Task: estimate the r²SCAN result for the (10-1) surface plane of monoclinic Cd2Ge2As3N in C2.
Answer: surface energy 0.63 J/m2

Q: What does r²SCAN give for the (310) surface plane of cubic Sr3Ni4Zn4 in I-43m (without spin polarization)?
A: The surface energy is 1.04 J/m2.

Q: What does r²SCAN give for the (100) surface plane of orthorhombic Zr3Cr2Ga6 in Pmmn?
A: The surface energy is 1.68 J/m2.

Q: What does r²SCAN give for the (310) surface plane of tetragonal La5Ag3 in I4/mcm?
A: The surface energy is 0.83 J/m2.